DFT results

PET-OMAD-S (machine-learned potential) predicts that Ge2Sb2STe4 (Cm) (remark: without LO-TO splitting) has a highest-frequency Γ mode without LO–TO splitting of 229 cm⁻¹. When unstrained MgS (B1, Fm-3m) is measured, the refractive index is 2.271 (at 589 nm). When unstrained MgS (rock salt, Fm-3m) is measured, the electronic permittivity is 5.1. DFT (LDA) gives rock salt MgS (ε_biax = +2% in the (001) plane, all other strains zero) a lowest ω_opt(Γ) (< 0 if imaginary) of 208.5 cm⁻¹, a ⟨ε∞⟩ of 5.511, a directionally averaged long-wavelength refractive index of 2.348 and a birefringence Δn (ne − no) of -0.012. DFT (LDA) predicts that AsPt5Tl (P4/mmm) (remark: doubtful: it includes the strain energy of another functional's geometry) has a formation energy of 0.0 eV/atom. Experimentally, unstrained HgS (α (cinnabar, hexagonal), P3121) has a band gap of 2.0 eV. PBE0 predicts that wurtzite HgS (P63mc) (constrained to the CdS lattice) (remark: doubtful: the run may have ended in a false, metastable or unconverged electronic or spin state) has a theoretical bandgap of 0.0 eV. DFT-r2SCAN gives AlIn3N4 (Cm) a theoretical bandgap of 0.7 eV. DFT-PBE gives Ge2Ni2Pd4Si (Pm) a volumetric mass density of 9.260 g/cc, a mean nearest-neighbour (NN) spacing of 2.413 Å, a cell parameter a of 6.450 Å, a b-axis length of 3.468 Å, a c lattice constant of 6.491 Å and a ∠(a, c) of the conventional cell of 117.8 deg. SevenNet-0 (machine-learned potential) gives Cd3Mg2O8Zn3 (P3m1) (ε_biax = +2.4% in the (11-20) plane, all other strains zero) an E_strained − E_unstrained of 11.68 meV per atom and a mean biaxial stress (tension positive) of 5.313 GPa. DFT-PBE predicts that Ag2AlInTe4 (I-4) has a V/N of 33 Å^3/atom. DFT-PBEsol gives Cd4HgS5 (I-4) a lowest ω_opt(Γ) (< 0 if imaginary) of 42.02 cm⁻¹. PBEsol+D3(BJ) predicts that As2GaIn (P3m1) has a lowest ω_opt(Γ) (< 0 if imaginary) of 41.50 cm⁻¹. DFT-PBEsol predicts that HfV3O8 (Pm) has a mean distance d_avg of the 5 nearest atoms from the V site of 1.862 Å. rev-vdW-DF2 gives CSi4Sn (P3m1) (remark: doubtful: it includes the strain energy of another functional's geometry) a formation energy of 0.5 eV/atom.